First-principles data

Formula; Case; Theory; Remark; Result
RuAl (CsCl prototype), Σ3 (112)[1-10] symmetric tilt grain boundary, Co on Ru site; A = 0.87 nm² per solute; RPBE; not checked against measurements; solute binding energy at the most stable site relative to a substitutional site in bulk RuAl, negative if bound -0.01 eV
S substituting for Al at the metastable form of the coincidence interface of RuAl(110) with O-terminated α-quartz SiO2(0001); substituting on the most open Al site, one solute atom per 1.26 nm², matched at 10:6 surface cells, rotated by 0°, SiO2 strained by 1.1% and -1%; DFT-r2SCAN; "not checked against measurements; an idealized interface, with no sites tried inside the SiO2; the partner has distorted; the clean interface may be only metastable; may not be fully relaxed; the host has moments that may be an artifact; the interface was relaxed in a higher electronic state"; energy of the segregated solute minus that of the solute on a substitutional site in bulk RuAl -0.58 eV
Cl substituting for Ru at the RuAl(110)/Ta-terminated WC-type TaN(0001) coincidence interface; solute coverage 1 atom per 1.51 nm², 6:10 coincidence cell, 24.7° rotation, TaN strained 1.6% and -0.5%; DFT-PBEsol; "not checked against measurements; an idealized interface, with no sites tried inside the TaN"; solute binding energy at the most stable site relative to a substitutional site in bulk RuAl, negative if bound -0.77 eV
sulfur on Ru sites in the RuAl(110) / Si-terminated 3C-SiC(111) coincidence interface; Ru-site substitutional solute 0.7 Å off the interface plane, 1 solute per 1.64 nm², 13:20 surface-cell ratio, 16.1° in-plane rotation, SiC under 0.8% and -1.3% strain; DFT-r2SCAN; "not checked against measurements; an idealized interface, with no sites tried inside the SiC; the host has moments that may be an artifact"; energy of the segregated solute minus that of the solute on a substitutional site in bulk RuAl -1.31 eV
Cu substituting for Ru at the coincidence interface of RuAl(110) with N-terminated TiN(111); solute occupying the most compressed Ru site, one per 1.64 nm², surface cells matched 13:21, rotated by 11.3°, TiN strained 1.7% and -1.2%; DFT-r2SCAN; "not checked against measurements; an idealized interface, with no sites tried inside the TiN"; energy of the segregated solute minus that of the solute on a substitutional site in bulk RuAl 0.04 eV
S_Al substitutional defect at the RuAl(110)/Ti(0001) coincidence-lattice interface; substituting on the most compressed Al site, one solute atom per 1.26 nm², matched at 10:18 surface cells, rotated by 5.3°, Ti strained by -2.2% and -4.2%; DFT-r2SCAN; "not checked against measurements; an idealized interface, with no sites tried inside the Ti"; energy of the segregated solute minus that of the solute on a substitutional site in bulk RuAl 0.20 eV